- orthorhombic AlNa3As2 in Ibam: r2SCAN+D3(BJ)-ATM relative permittivity εr (electronic contribution, averaged over directions) 6.428, n_avg (long-wavelength limit, mean over directions) 2.535
- CsCl-type cobalt monosilicide, +0.5% uniaxial strain along [001]: MS0 calculated electronic band gap 0.0 eV
- orthorhombic GaLi2 in Cmcm, +2% uniaxial strain along [010]: DFT (LDA) lowest optical phonon frequency at Γ (imaginary shown as negative) 82.08 cm-1
- monoclinic AlGa3Sb4 in Pm: DFT-r2SCAN lowest optical phonon frequency at Γ (imaginary shown as negative) 43.22 cm-1
- rhombohedral MoLi3O3F3 in R3, +2% biaxial strain in the (0001) plane, other dimensions held: mTASK calculated Eg (direct) 5.348 eV
- rhombohedral CsAsS2 in R-3m: vdW-DF-C09 hole conductivity effective mass (directional harmonic mean) 0.543 m0
- scheelite-type zirconium(IV) silicate, +1.6% biaxial strain in the (001) plane: rigid-ion Morse (force field) lowest optical phonon frequency at Γ (imaginary shown as negative) 234.4 cm-1
- monoclinic GaBr (gallium monobromide) in C2/m, on the lattice of GaCl: DFT (LDA) calculated electronic band gap 0.0 eV
- trigonal SnAgKCl6 in P312: DFT (LDA) average volume per atom 27 A^3/atom
- cubic CoCaLiH6 in F-43m, +1% biaxial strain in the (110) plane: DFT-PBEsol average volume per atom 8 A^3/atom
- hexagonal Ga3NiIr2Ti3 in P-62m: optPBE-vdW average volume per atom 15 A^3/atom
- tetragonal AuCsH3 in I4/mmm: r2SCAN+D3(BJ) hole conductivity effective mass (directional harmonic mean) 0.585 m0